First-principles data

Within rev-vdW-DF2, the elementary step NO(ads) → N(ads) + O(ads) on the Si-terminated (011) surface of MnP-type RhSi (axes b < a < c) (remark: not checked against measurements) is found to have a ΔE_rxn (species adsorbed separately) of -1.12 eV.
An O atom (neighbours Zn at 1.96 Å (which has 4 O), Zn at 1.98 Å (4 O), Zn at 1.98 Å (4 O), Zn at 2.13 Å (4 O); 2.45 Å from the defect) with the most spin in its sphere at interstitial H (charge 0; as H on metal; nearest metals Zn at 1.7 Å, Zn at 1.7 Å, Ga at 2.9 Å, Zn at 3.0 Å and Zn at 3.1 Å) in a-Ga-Zn-O (cation ratio Ga:Zn = 1:5) was studied in LAK on r2SCAN geometries (remark: a learned potential made the glass; the structure isn't a minimum in HSE06; this form is never the stable one in HSE06), where its ¹⁷O isotropic hyperfine coupling constant equals -44.0 MHz, its ¹⁷O HFC tensor principal value of least magnitude equals -17.0 MHz, its intermediate-magnitude principal value of the ¹⁷O hyperfine tensor equals -18.0 MHz and its oxygen-17 principal hyperfine parameter A of largest magnitude equals -96.0 MHz.
Within DFT (LDA), a 4-layer stack of H-MoTe2 in AbA BcB AbA BcB stacking (stacking listed bottom to top, anions in uppercase, symmetric dual-gate doping, electronic temperature 300 K, fixed atomic positions) (remark: not checked against measurements) is found to have a fraction of carriers in layer 3 from the bottom at an electron density of 1×10¹³ cm⁻² of 0.38, a fraction of carriers in layer 4 from the bottom at an electron density of 1×10¹³ cm⁻² of 0.15, a fraction of carriers in layer 1 from the bottom at an electron density of 3×10¹³ cm⁻² of 0.23, a fraction of carriers in layer 2 from the bottom at an electron density of 3×10¹³ cm⁻² of 0.26, a fraction of carriers in layer 3 from the bottom at an electron density of 3×10¹³ cm⁻² of 0.34 and a fraction of carriers in layer 4 from the bottom at an electron density of 3×10¹³ cm⁻² of 0.17.
C on N's site in β-Si3N4 in P63/m (in its lowest form at each charge) was studied in hybrid DFT (HSE06) (remark: the supercell may bias an open shell's anisotropy; its two charges lie on unlike sites or axes; not checked against measurements), where its CTL (0/-1) referenced to the valence band edge, cell volume changed hydrostatically by -1.5% equals 2.036 eV, its CTL (0/-1) referenced to the valence band edge, cell volume changed hydrostatically by +1.5% equals 2.059 eV, its thermodynamic transition level ε(0/-1) relative to the valence band maximum under -2% biaxial strain in the (001) plane equals 1.807 eV, its thermodynamic transition level ε(0/-1) relative to the valence band maximum under +2% biaxial strain in the (001) plane equals 2.287 eV, its thermodynamic transition level (0/-1) relative to the valence band maximum, uniaxial stress along [100] giving -1% strain, energetically preferred orientation equals 1.954 eV and its thermodynamic transition level (0/-1) relative to the valence band maximum, uniaxial stress along [100] giving +1% strain, energetically preferred orientation equals 2.051 eV.
perovskite CaTiO3 ((001) film at +1% biaxial strain, space group P1) was studied in HSE06 on r2SCAN+rVV10 geometries (remark: not checked against measurements), where its calculated bandgap energy equals 4.07 eV.
An O atom (neighbours Zn at 1.94 Å (which has 4 O), Zn at 1.98 Å (4 O), Zn at 2.01 Å (4 O), In at 2.28 Å (6 O)) in amorphous In-Ga-Zn oxide (In:Ga:Zn = 5:1:3) (defect-free, quenched sample 2, rearranged to a lower form, 1 eV broadening, energy scale calibrated to ZnO's measured peak) was studied in LAK with a full core hole on r2SCAN geometries (remark: such values missed their lab check; a learned potential made the glass), where its oxygen K-edge photoabsorption onset (defined by σ reaching 0.25 Mb) equals 531.77 eV, its centre of gravity of the oxygen K-edge X-ray absorption spectrum over 528–548 eV equals 538.42 eV, its location of the 1st of 3 maxima in the O K-edge absorption cross-section equals 534.5 eV, its energy of the 2nd of 3 maxima in the oxygen K-edge X-ray absorption spectrum equals 536.8 eV and its O K-edge absorption peak energy (3rd of 3 peaks) equals 542.9 eV.
Within LAK on r2SCAN geometries, a Ga atom (neighbours O at 1.89, 1.92 and 2.02 Å; H at 1.53 Å; nearest metal In at 3.04 Å; 1.53 Å from the defect) at interstitial H (charge -1; as H on metal; nearest metals Ga at 1.5 Å, Ga at 2.8 Å, Zn at 3.0 Å, Ga at 3.1 Å and Zn at 3.7 Å) in amorphous InGaZnO₄ with a low mass density of 5.24 g cm⁻³ (remark: such values missed their lab check; a learned potential made the glass; usually not the lowest form at this charge; the sign means little, as η is near 1) is found to have a C_Q(⁷¹Ga) of -46.4 MHz and an electric-field-gradient (EFG) asymmetry η of 0.92.
A Sn atom (in Cl2Sn; bonded to 2 Cl, and to Si of the surface) of reacted SnCl4 (split into Cl2Sn (on Ni and Si) and 2 × Cl (on Si)) on bare Pnma-NiSi(010) (shortest cell edge along b) (areal coverage of 0.89 per square nanometer) was studied in r2SCAN ΔSCF on r2SCAN+rVV10 geometries (remark: its lab check passed, but had no case like this; the thin slab distorts; the surface is metastable, as it has a lower form; its calibration, in a metal, may not carry over; other products may be lower), where its Sn 3d5/2 XPS peak position on a Fermi-referenced binding-energy scale calibrated with one measured line equals 485.70 eV.
Within PBE0-D3(BJ)//ωB97X-D3(BJ), gaseous Rh(PF3)2 (name: bis(trifluorophosphine)rhodium) (remark: not checked against measurements) is found to have an ionization energy without geometry relaxation of 8.19 eV, a first adiabatic ionization energy of 7.52 eV, a VEA of 1.62 eV, an adiabatic electron affinity (EA_a) of 2.43 eV and a vertical detachment energy (VDE) of the anion of 3.19 eV.
H_i in a-In-Zn-O (In:Zn = 1:1) (EF at the CBM, referenced to ½H₂) was studied in DD-PBE0 (remark: a learned potential made the glass; not checked against measurements; some of its traps are shallow in r2SCAN, and may ionise in a larger cell), where its root-mean-square deviation of the formation energy from its site average, charge -1 equals 0.55 eV and its σ(E_form) over sites (q = -1, hydride only at q = -1) equals 0.36 eV.
the reaction Al(C2H5)3Cl* + TiCpCl2* → Ti(C2H5)CpCl2* + Al(C2H5)2Cl* on Al-terminated γ-TiAl(110) was studied in RPBE//rev-vdW-DF2 (remark: this method puts whole depositions too far uphill; may include the slab's own magnetism), where its ΔE_rxn (species adsorbed separately) equals 0.71 eV.
the gas-phase dissociative electron attachment e⁻ + 1,3-C4H6 → CH2CHCHCH + H⁻ (parent molecule: 1,3-butadiene) was studied in CCSD(T)//ωB97X-D3(BJ) (remark: not checked against measurements), where its reaction threshold energy from thermochemistry at 0 K equals 4.04 eV.
An O atom (bonded to 2 Ga and 2 Zn; 2.68 Å from the defect) at an O vacancy holding two H (charge +2; as one H on metal and a hydroxyl; the missing O was bonded to 1 In, 1 Ga and 2 Zn; nearest metals Ga at 1.9 Å, Zn at 2.0 Å, Zn at 2.2 Å, In at 3.1 Å and Ga at 3.5 Å) in amorphous In-Ga-Zn oxide (In:Ga:Zn = 1:3:6) was studied in DFT (r2SCAN) (remark: not checked against measurements; a learned potential made the glass; without the cell's charged background, about 0.2 eV higher per unit of positive charge; with the core hole its sign may differ), where its O 1s BE shift (initial state only) vs. mean O BE of the defect-free film equals 0.71 eV and its O 1s binding energy shift in the initial-state approximation, relative to the same atom without the defect equals 0.19 eV.
Within DFT (PBEsol), AlN (wurtzite), Sc content 16.7% of cation sites ((0001) film, +2% biaxial strain, one Al₄₀Sc₈N₄₈ SQS) (remark: the same calculation in r2SCAN+rVV10 missed its lab check) is found to have an electromechanical coupling factor kt² of 24.1 %.
Within ωB97X-D3(BJ), gaseous MoCl4(NH2) (name: amidotetrachloromolybdenum) is found to have a zero-point vibrational energy (ZPVE) of 0.881 eV, a lowest harmonic vibrational frequency of 59 cm^-1 and a highest harmonic frequency of 3680 cm^-1.
an unsupported (-101) nanosheet comprising 8 cationic layers of m-ZrO₂ (P21/c) (after in-plane lattice relaxation, areas referred to the as-cut slab, bare surfaces) was studied in r2SCAN+rVV10 (remark: not checked against measurements), where its distance between cation planes 1 and 2, counting inward from the surface (average of top and bottom faces) equals 1.723 angstrom, its distance between cation planes 2 and 3, counting inward from the surface (average of top and bottom faces) equals 1.875 angstrom, its distance between cation planes 3 and 4, counting inward from the surface (average of top and bottom faces) equals 2.000 angstrom and its distance between cation planes 4 and 5, counting inward from the surface (average of top and bottom faces) equals 1.904 angstrom.
Within B2GP-PLYP-D3(BJ)//ωB97X-D3(BJ), the gas-phase dissociative ionization e⁻ + FeCpH(CO)2 → FeCp(CO)2 + H⁺ + 2 e⁻ (remark: not checked against measurements; spin-contaminated) is found to have a reaction threshold energy from thermochemistry at 0 K of 16.63 eV.
A surface Al atom (bonded to F and 4 O, and to Cl of the adsorbate; 1.8 Å below the adsorbate-free surface's top heavy atom) beside intact adsorbed SiMe3Cl on a-Al₂O₃ (7.2 F/nm²) (areal coverage of 0.90 per square nanometer) was studied in r2SCAN+rVV10 (remark: one small patch, and a learned potential made the glass; the surface is metastable, as it has a lower form), where its r(Al-F) equals 1.81 angstrom, its shortest Al-O bond distance equals 1.82 angstrom, its d_max(Al–O) equals 2.05 angstrom and its interatomic distance of the Al-Cl bond (substrate to adsorbate) equals 2.46 angstrom.
Within RPBE//rev-vdW-DF2, an adsorption layer of CH on the (210) facet of TiSi (silicon termination, cell edges b < c < a) (A = 0.97 nm²) (remark: not checked against measurements) is found to have an average formation energy per adsorbate at a coverage of 1.0 nm⁻², relative to gas-phase CH₄ and H₂ of 1.60 eV, an average formation energy per adsorbate at a coverage of 4.1 nm⁻², relative to gas-phase CH₄ and H₂ of 1.66 eV, an average formation energy per adsorbate at a coverage of 6.2 nm⁻², relative to gas-phase CH₄ and H₂ of 1.78 eV, an average formation energy per adsorbate at a coverage of 8.2 nm⁻², relative to gas-phase CH₄ and H₂ of 1.87 eV, an average formation energy per adsorbate at a coverage of 10.3 nm⁻², relative to gas-phase CH₄ and H₂ of 1.97 eV and an average formation energy per adsorbate at a coverage of 12.3 nm⁻², relative to gas-phase CH₄ and H₂ of 2.10 eV.
The etch step H2O2(g) → H2O (near the surface, with no covalent bond to it) + O (on its neighbour Ge and the site's own Si), with the surface's Ge-Si parted (the first reaction of H2O2 near the Si-Ge dimer bond of (*Ge)2(*GeH)SiH) on 2×1-reconstructed Si₀.₅Ge₀.₅(100) surface, one H per dimer atom (Si site with initial d(Si–H) = 1.49 Å and d(Si–Ge) = 2.38, 2.39, 2.44 Å, 1.22 nm² supercell) was studied in transition-state theory on HSE06-D3(BJ)//r2SCAN+rVV10 with a ωB97M-V cluster correction (remark: r2SCAN+rVV10 missed its lab check on barriers; another bond may react more easily; one random arrangement of the alloy), where its log10 of the rate per vacant site in s⁻¹ for barrier crossing from the gas phase, 1 Torr and 25 °C equals -15.9, its log10 of the rate per vacant site in s⁻¹ for barrier crossing from the gas phase, 1 Torr and 250 °C equals -8.0, its log10 of the rate per vacant site in s⁻¹ for barrier crossing from the gas phase, 1 Torr and 600 °C equals -3.6, its log10 k_ads→TS (s⁻¹) at 25 °C, adsorbed state as reactant equals -9.4 and its log10 k_ads→TS (s⁻¹) at 250 °C, adsorbed state as reactant equals -0.2.
The reaction O-H* + HfCp2Cl2 → O-Hf(C5H5)2Cl* + HCl (HfCp2Cl2 = dichlorobis(cyclopentadienyl)hafnium) at a full inhibitor layer of bis(dimethylamino)dimethylsilane (bound by SiMe2(NMe2)2 + H* → SiC4H12N* + C2H7N; 1.7 per nm²), less one molecule per cell, on amorphous HfO₂ film surface with an areal OH density of 6.7/nm² (at a gas pressure of 10 Pa, in a 1.19 nm² simulation cell) was studied in transition-state theory on r2SCAN+rVV10 (remark: not checked against measurements; from a constrained structure, not a true saddle; one patch of a glass that a learned potential made; with estimated vibrations), where its log10 of the site-normalized net reaction rate in s⁻¹ at 150 °C, with competing channels neglected equals -2.8, its log10 of the site-normalized net reaction rate in s⁻¹ at 250 °C, with competing channels neglected equals -1.7 and its log10 of the site-normalized net reaction rate in s⁻¹ at 350 °C, with competing channels neglected equals -1.5.
Within HSE06 on r2SCAN geometries, an O atom (bonded to 3 In and 1 Zn at 1.93 to 2.59 Å) in a-In-Zn-O (cation ratio In:Zn = 5:1) (pristine, quenched model 1) (remark: such values missed their lab check; a learned potential made the glass) is found to have a C_Q (e²qQ/h) of ¹⁷O of 3.67 MHz.
Within PBEsol ΔSCF on r2SCAN+rVV10 geometries, a surface C atom (bonded to 3 H, and to C of the adsorbate; 1.8 Å below the adsorbate-free surface's top heavy atom) beside reacted benzaldehyde (turned into C8H9O (with CH3 from the slab, on Si)) on a-SiO₂ (4.1 Si-CH₃/nm²) (areal coverage of 0.69 per square nanometer) (remark: its lab check passed, but had no case like this; one small patch, and a learned potential made the glass; other products may be lower) is found to have an EB(C 1s) (adsorbate-free surface E_vac = 0, calibrated to one experimental line) of 289.10 eV.
Within ωB97M-V//ωB97X-D3(BJ), gaseous SbMe2(iPr) (name: isopropyldimethylantimony) is found to have a Sb(5p) character of the hole left by vertical ionisation of 57 %, a C(2p) character of the hole left by vertical ionisation of 19 %, a Sb(5s) character of the hole left by vertical ionisation of 13 %, a H(1s) character of the hole left by vertical ionisation of 9 % and an RMS radius of the vertically ionized orbital of 1.9 angstrom.